Computed values

At the r2SCAN+rVV10 level, iPrOH adsorbed on Si(111), with one Cl on each top Si atom (coverage 0.87 per nm², intact) shows a d_min(O_ads···Cl_surf), nonbonded of 3.17 Å.